Simulation summary

Task: estimate the transition-state theory on r2SCAN+rVV10 (no better than guessing on published processes) result for the initial uptake of HfCl4 after the inhibitor bis(dimethylamino)dimethylsilane (100 Pa; a full layer wherever it stays) on bare Cu(111) versus methylated amorphous SiO2 (a model of SiOCH), with 2.8 Si-CH3 and 1.4 OH per nm² (precursor at 10 Pa) (remark: this method missed its lab check on sticking probabilities; first steps on ideal surfaces, not a film's selectivity; one patch of a glass that a learned potential made; the limits are for a further step that takes 1 s or no time; the slab may have a lower form; this approach missed its lab check on selectivity).
Answer: lower limit of log10 of the uptake rate on Cu(111) over that on SiOCH (150 °C) 3.0, lower limit of log10 of the uptake rate on Cu(111) over that on SiOCH (250 °C) 0.1, lower limit of log10 of the uptake rate on Cu(111) over that on SiOCH (350 °C) -1.8, upper limit of log10 of the uptake rate on Cu(111) over that on SiOCH (150 °C) 6.1, upper limit of log10 of the uptake rate on Cu(111) over that on SiOCH (250 °C) 5.7 and upper limit of log10 of the uptake rate on Cu(111) over that on SiOCH (350 °C) 5.3